DFT results

With PET-OMat-S (machine-learned potential), we obtain for the neutral point defect Ti_Pb in rhombohedral PbTiSb₂ in R3m, #160 (28-atom host supercell, chemical potentials taken from the elemental phases) a defect formation energy of 0.33 eV.
With PBE+D3(BJ), we obtain for orthorhombic NbWS₄ in Pmma, #51 a volume of 18.0 Å³/atom.